Within HSE06 hybrid DFT, Na2LaTlI6 (R3) (at 2 GPa) is found to have a calculated smallest direct gap of 3.843 eV.
ZrPdNiAl (F-43m) was studied in DFT-LDA (remark: doubtful: it includes the strain energy of another functional's geometry), where its ΔH_f equals -0.70 eV/atom.
NiNbVO6 (P1) was studied in r2SCAN meta-GGA (remark: without LO-TO splitting), where its highest optical phonon frequency at Γ equals 894 cm^-1.
ZrTiNb2Si2 (P4mm) was studied in r2SCAN meta-GGA, where its min. optical phonon freq. at Γ (imag. as negative) equals 138.2 cm^-1.
Sc2HfVO (P4/mmm) was studied in DFT (PBEsol) (remark: not the ground state), where its ΔH_f equals -1.05 eV/atom.
Ga5N2P2As (Imm2) was studied in MACE-MPA-0 (machine-learned potential), where its K_0 equals 88 GPa.
Within MN15, Ta2O5 (Pmmn) (-3% uniaxial strain along [010]) is found to have a calculated bandgap of 5.71 eV. Measurements on unstrained Ta2O5 (phase not stated) find a band gap of 3.85 eV (crystalline).
V2Se3 (R-3c) was studied in DFT (PBEsol) (remark: not the ground state; doubtful), where its elastic stiffness coefficient c33 equals 165.6 GPa, its elastic stiffness coefficient c44 equals 101.0 GPa and its polycrystalline Poisson's ratio ν (Hill average) equals 0.345.
Within DFT-LDA, MgCdO2 (R-3m) (+1.6% biaxial strain in the (0001) plane) is found to have a calculated smallest direct gap of 1.754 eV.
Within DFT (PBEsol), MgY3O (Pm-3m) is found to have a V/N of 21.8 Å³/atom.
Rb2MgHgF6 (Fm-3m) was studied in mBEEF (remark: doubtful), where its harmonic average of the effective mass of holes over crystal directions equals 4.399 m₀.
Ag2CdTiS2Se2 (Fmm2) was studied in SevenNet-l3i5 (machine-learned potential) (remark: without LO-TO splitting), where its highest optical phonon frequency at Γ equals 380 cm^-1.
Within r2SCAN meta-GGA, In3AlAs2Bi2 (Fmm2) is found to have a V/N of 31.6 Å³/atom.
PtPdAg4 (Pmmm) was studied in DFT (PBEsol), where its elastic Debye temperature θ_D equals 261.3 K.
Within mTASK, MgGa2Se4 (R-3m) is found to have a harmonic average of the effective mass of holes over crystal directions of 0.903 m₀.
Cd7S2Se2Te3 (R3m) was studied in DFT (PBEsol), where its K_0 equals 48 GPa.
Within HSE06 hybrid DFT, Fe4Al3 (I4/mmm) (+3% uniaxial strain along [001]) is found to have a magnetic moment of 1.55 μB per atom.
Within DFT (PBEsol), AgAlTe2 (R-3m) (on the lattice of InAlTe2) is found to have a ρλ perpendicular to the c-axis of 24.70 10⁻¹⁶ Ω m² and a ρ_0λ along c of 33.41 10⁻¹⁶ Ω m².
Within HISS, CaPd2Pb (Immm) is found to have a V/N of 20.0 Å³/atom.
ZnSiN2 (P3m1) was studied in PET-MAD-S 1.6 (machine-learned potential), where its elastic stiffness coefficient c44 equals 83.22 GPa, its polycrystalline Poisson's ratio ν (Hill average) equals 0.262, its polycrystalline P-wave velocity equals 8.196 km/s, its shear sound speed (polycrystalline) equals 4.656 km/s and its elastic Debye temperature θ_D equals 705.3 K.
Within PBEsol+D3(BJ), gamma-InSe (R3m) (-3% uniaxial strain along [1-100]) is found to have a calculated smallest direct gap of 0.447 eV. In experiments on unstrained InSe (rhombohedral, R3m), the smallest direct gap is 1.35 eV.
Li2PbF6 (P-31m) was studied in DFT (PBEsol) (remark: doubtful), where its harmonic average of the effective mass of holes over crystal directions equals 5.760 m₀.
Mg4ZnO5 (Immm) (at 6 GPa) was studied in TM, where its V/N equals 9.1 Å³/atom.
CdAs2 (I4_122) was studied in DFT (PBEsol), where its polycrystalline shear modulus in the Voigt-Reuss-Hill approximation equals 20.32 GPa, its Young's modulus (Voigt–Reuss–Hill average) equals 53.02 GPa, its elastic stiffness coefficient c11 equals 50.88 GPa, its elastic stiffness coefficient c12 equals 38.75 GPa and its elastic stiffness coefficient c13 equals 37.01 GPa.